At the ωB97X-D3(BJ) level, the reactant complex of the gas-phase oxidative addition Rh(EtCp)(CO) + CH3CH2I → Rh(C2H5)(EtCp)I(CO) (singlet) shows a C–I distance (bond broken in the reaction) of 2.14 Å, a Mayer bond order of the C–I bond broken in the reaction of 0.98, a Rh–C distance (bond formed in the reaction) of 3.70 Å, a Rh–C Mayer BO (bond made in the reaction) of 0.02, a Rh–I distance (bond formed in the reaction) of 2.57 Å and a Rh–I Mayer BO (bond made in the reaction) of 0.64.